Calculated properties

Formula, Symmetry, Method, Remark, Calculated band gap [eV]
Rb2AsF8, "C2/m, monoclinic", DFT-HSE06, -, 4.39
VLa2LiO6, "P-1, triclinic", DFT-HSE06, -, 4.47
Al2SiTe, "I-42d, tetragonal", DFT-HSE06, -, 1.58
Au2SbAs, "R-3m, rhombohedral", DFT-HSE06, -, 0.00
Sn6V6Ho, "P6/mmm, hexagonal", DFT-r2SCAN, 4f levels left out, 0.00
Ga2SiO4F2, "Pnma, orthorhombic", DFT-HSE06, -, 6.13
C26H34Cl4NOPPd, "P1, triclinic", r2SCAN+rVV10, -, 2.73
Ba2HI2Cl, "P-4m2, tetragonal", r2SCAN+rVV10, -, 3.40